Calculated properties

formula, symmetry, theory, heat of formation [eV atom⁻¹]
W7O26P2, No. 150, r2SCAN+U, -2.19
CdGe3Te4, No. 160, r²SCAN, -0.13
ZnMo2O4, Pnma, r2SCAN+U, -1.84
TmGeO, R-3m, r²SCAN, -2.46
ZnAcAsO, No. 129, HSE06, -1.98
ordered Mg0.5Zn0.5SiP2, No. 7, r2SCAN+rVV10, -0.44
K2Cu3Se3, Cmc21, r2SCAN+rVV10, -0.62
Zr2ScC3, No. 164, r²SCAN, -0.78
TcSc3C4, No. 71, r²SCAN, -0.57
ordered BeSiAs0.5P1.5, No. 5, r2SCANh, -0.42
pyrochlore lanthanum dititanate, No. 227, r²SCAN, -3.58
Rh3Bi3O11, No. 201, PBEsol, -1.07